1. ZrN (Fm-3m), relaxed (110)[1-10] shear, constant hydrostatic P = 8 GPa, stress and strain measured from the pressurized state: r2SCAN (remark: past the first instability in r2SCAN) minimum acoustic wave modulus ρv_min² (14% shear strain) 59.8 GPa, minimum acoustic wave modulus ρv_min² (17.5% shear strain) 22.8 GPa
2. rock salt GaN with Li on 8.33% of the cation sites and Si on 16.7% of the cation sites, stress-free, one quasi-random Ga36Si8Li4N48 cell: r²SCAN+rVV10 (remark: not checked against measurements) a-axis length 4.172 angstrom
3. ZrSiO4 (I41/amd), complex formed by an Al-on-Si substitution and an Y-on-Zr substitution (Al(Si)–Y(Zr)), charge -1, spin 1/2, about Cs symmetry, nucleus: O with 1 Al at 1.80 Å, 1 Zr at 2.28 Å and 1 Y at 2.30 Å, with the most spin: HSE06 a_iso(¹⁷O) -43.7 MHz, anisotropic ¹⁷O hyperfine coupling constant b (A∥ = a + 2b) -128 MHz, ¹⁷O quadrupole coupling constant -15.3 MHz, electric field gradient asymmetry parameter 0.08, site spin magnetisation (Voronoi-cell integration) 0.868 electrons, s-orbital spin population in the atom's PAW sphere 0.012 electrons
4. clean (11-20)-oriented InN surface, reaction Ga(C2H5)3(g) → Ga(C2H5)2* + C2H5* (dissociative adsorption; Ga(C2H5)2 goes to the N atom and C2H5 to the In atom) at two bonded surface atoms (bare In and bare N), lateral cell area of 1.40 nm²: RPBE//r²SCAN+rVV10 (remark: r2SCAN+rVV10 missed its lab check on barriers) activation barrier from the adsorbed state 0.15 eV, apparent barrier referenced to separated reactants -0.19 eV, ΔE‡_rev 0.38 eV
5. added Ru atom in a-As2Se3, net charge 0, mean of per-cell minimum-energy sites: r2SCAN (remark: this method missed its lab check; a learned potential made the glass; the guest binds to a flaw of the glass in some cells) shortest Ru–X distance (X = any atom) 2.38 angstrom
6. TiB2 (P6/mmm), Cr in an interstitial position (Cr(i)): r2SCAN net Bader charge of chromium 0.23 e, local magnetic moment on Cr 0 μB, Ω_rel 17.1 Å^3, shortest Cr-Ti interatomic distance 1.76 angstrom, shortest Cr-B interatomic distance 1.97 angstrom
7. β-phase Ga2O3 (010) facet with a hydroxyl layer of 5.8 terminally bound and 5.8 bridge-bonded OH per nm², C atom (in C6H18N3Zr; bonded to 3 H and N; one of 6 alike) of the adsorbed product of the step O-H* + Zr(NMe2)4 → O-Zr(NMe2)3* + HNMe2, surface concentration Γ = 0.73 nm⁻²: HSE06 ΔSCF on r²SCAN+rVV10 geometries (remark: not checked against measurements; the product may have lower forms) C 1s core-level shift (CLS) vs. gas-phase Zr(NMe2)4 C bonded to 3 H and N, mean of 8 alike atoms -0.75 eV
8. amorphous SiO2 with 4.1 OH per nm², I atom (in I2Si; bonded to Si; one of 2 alike) of the adsorbed product of the step O-H* + O-SiI3* → (O)2SiI2* + HI (earlier: SiI4 binds at O-H and loses I as HI), coverage 0.69 per nm²: r²SCAN on r²SCAN+rVV10 geometries (remark: one small patch, and a learned potential made the glass; the surface is metastable, as it has a lower form; the product may have lower forms) net Bader charge of the iodine atom in the ground state -0.52 e, final-state Bader charge of I, including the core-hole charge 0.15 e, extra electrons in the adsorbate's Bader volumes with the core hole relative to the ground state (overestimate of charge transfer) 0.15, highest minus lowest initial-state I 3d5/2 core-level shift (CLS) among like atoms 0.34 eV